DFT results

Ag2 Cu1 Mo2 [I4mm, tetragonal] / GGA-PBE / lowest Γ-point phonon frequency excluding acoustic modes (imaginary reported as negative): 76.23 cm-1
Fe6 Si6 Zr1 [P6/mmm, hexagonal] / GGA-PBEsol / density of states N(E) averaged over approximately E_F ± 0.4 eV: 1.142 states/eV per atom / maximum atom-resolved spin moment: 1.276 Bohr magnetons